First-principles data

With DFT (r2SCAN), we obtain for interstitial F in Ga2MoO6 (P42/mnm) (remark: with one O atom pushed out of its site) a volume that one added F atom takes up of 11.3 Å³.

With DFT (r2SCAN), we obtain for Fᵢ in monoclinic lutetium pyrogermanate (Lu₂Ge₂O₇) (No. 12) a volume that one added F atom takes up of -0.6 Å³ and a change of the cell's net moment with one F atom added of 0.99 μB.

Calculations on Fᵢ in tetragonal Ti₄N₅ (No. 87) with DFT (r2SCAN) (remark: with one N atom pushed out of its site) yield a volume that one added F atom takes up of 18.9 Å³.

Calculations on Fᵢ in rhombohedral Al₃O₃N (No. 166) with DFT (r2SCAN) yield a volume that one added F atom takes up of 7.6 Å³ and a change of the cell's net moment with one F atom added of 0.00 μB.

With DFT (r2SCAN), we obtain for interstitial F in SrNb4O6 (P4/mmm) a volume that one added F atom takes up of 11.1 Å³ and a change of the cell's net moment with one F atom added of 1.02 μB.

Calculations on interstitial F in Ru2Ge3 (Pbcn) with DFT (r2SCAN) yield a volume that one added F atom takes up of 17.7 Å³ and a change of the cell's net moment with one F atom added of 1 μB.

Calculations on Fᵢ in orthorhombic ordered CdSe₀.₂₅S₀.₇₅ (No. 31) with r2SCAN+rVV10 yield a volume that one added F atom takes up of 0.0 Å³ and a change of the cell's net moment with one F atom added of 0.00 μB.

With DFT (r2SCAN), we obtain for Fᵢ in 6H-Ba₄Ta₂O₉ (No. 176) a volume that one added F atom takes up of -16.8 Å³ and a change of the cell's net moment with one F atom added of 1 μB.

With DFT (r2SCAN), we obtain for interstitial F in Pd5Ge2 (C2/c) a volume that one added F atom takes up of 9.1 Å³ and a change of the cell's net moment with one F atom added of 0.00 μB.

Calculations on Fᵢ in tetragonal MgRu₂O₆ (No. 136) with DFT (r2SCAN) (remark: with one O atom pushed out of its site) yield a volume that one added F atom takes up of 8.6 Å³.

With DFT (r2SCAN), we obtain for Fᵢ in triclinic Pt₁₃B₂ (No. 2) a volume that one added F atom takes up of 10.7 Å³ and a change of the cell's net moment with one F atom added of 0.00 μB.

Calculations on Fᵢ in hexagonal iridium monoboride (IrB) (No. 187) with DFT (r2SCAN) yield a volume that one added F atom takes up of 18.8 Å³ and a change of the cell's net moment with one F atom added of 0.00 μB.

With DFT (r2SCAN), we obtain for Fᵢ in tetragonal ThUCu₄Si₄ (No. 123) a volume that one added F atom takes up of 13.6 Å³ and a change of the cell's net moment with one F atom added of 0.05 μB.

Calculations on Fᵢ in monoclinic ordered NiGe₀.₅Si₀.₅ (No. 11) with DFT (r2SCAN) yield a volume that one added F atom takes up of 16.4 Å³ and a change of the cell's net moment with one F atom added of 0.00 μB.

With DFT (r2SCAN), we obtain for Fᵢ in rhombohedral BaGdO₃ (No. 167) (remark: with one O atom pushed out of its site) a volume that one added F atom takes up of 11.1 Å³.

With DFT (r2SCAN), we obtain for interstitial F in GaSi3C3N (Pm) a volume that one added F atom takes up of 9.2 Å³ and a change of the cell's net moment with one F atom added of 0.00 μB.